DFT results

optB88-vdW on rev-vdW-DF2 geometries predicts that an ordered monolayer of the carboxylic acid C12H24O3 (R-COOH → RCOO* + ½ H2, R = 11-hydroxyundecyl) on (110) face of bare tantalum (surface density 3.72 molecules per nm², 2 in each cell) (remark: not checked against measurements; a carboxylate has bent over, and binds through its carbon too) has a grafting energy per molecule from the vapour onto the ungrafted surface (favourable when negative) of -4.83 eV.
optB88-vdW on rev-vdW-DF2 geometries gives an ordered monolayer of the phosphonic acid C18H39O3P (R-PO(OH)2 → RPO3H* + ½ H2, R = octadecyl) on (110) face of bare copper (surface density 4.46 molecules per nm², 2 in each cell) (remark: not checked against measurements; a thicker slab binds a little more weakly) a grafting energy per molecule from the vapour onto the ungrafted surface (favourable when negative) of -4.21 eV.
BEEF-vdW on rev-vdW-DF2 geometries gives an ordered monolayer of the amine C8H19N (R-NH2 → RNH2*, R = octyl) on adsorbate-free β-phase Ga₂O₃(010) (surface density 1.46 molecules per nm², 1 in each cell) (remark: not checked against measurements; the uncoated surface has a lower, rebuilt form) a grafting energy per molecule from the vapour onto the ungrafted surface (favourable when negative) of -2.19 eV.
r2SCAN+rVV10 on rev-vdW-DF2 geometries predicts that an ordered monolayer of the aminosilane C22H49NSi (O-H* + R-SiMe2(NMe2) → O-SiMe2R* + HNMe2, R = octadecyl) on Si(111), with one OH on each top Si atom (surface density 2.61 molecules per nm², 1 in each cell) (remark: not checked against measurements) has a grafting energy per molecule from the vapour onto the ungrafted surface (favourable when negative) of -2.13 eV.
BEEF-vdW on rev-vdW-DF2 geometries predicts that an ordered monolayer of the amine C18H39N (R-NH2 → RNH2*, R = octadecyl) on clean rutile GeO₂(110) slab (surface density 3.74 molecules per nm², 2 in each cell) (remark: not checked against measurements; sensitive to the slab's thickness) has a grafting energy per molecule from the vapour onto the ungrafted surface (favourable when negative) of -2.32 eV.
r2SCAN+rVV10 on rev-vdW-DF2 geometries predicts that an ordered monolayer of the thiol C11H25NS (R-SH → RS* + H*, R = 11-aminoundecyl, H* on a surface anion) on clean monoclinic ZrO₂(-111) (surface density 4.51 molecules per nm², 2 in each cell) (remark: not checked against measurements; protons moved, so the layer isn't quite the equation's product) has a grafting energy per molecule from the vapour onto the ungrafted surface (favourable when negative) of -2.22 eV.
optB88-vdW on rev-vdW-DF2 geometries predicts that an ordered monolayer of the carboxylic acid C7H6O2 (R-COOH → RCOO* + ½ H2, R = phenyl) on bare Al(111) (3.63 molecules per nm², 1 per cell) (remark: not checked against measurements; a thicker slab binds a little more weakly) has a grafting energy per molecule from the vapour onto the ungrafted surface (favourable when negative) of -2.31 eV.
r2SCAN+rVV10 on rev-vdW-DF2 geometries gives an ordered monolayer of the amine C18H39N (R-NH2 → RNH2*, R = octadecyl) on bare tetragonal SrTiO3(001), TiO2-ended (4.95 molecules per nm², 3 per cell) (remark: not checked against measurements) a grafting energy per molecule from the vapour onto the ungrafted surface (favourable when negative) of -2.61 eV.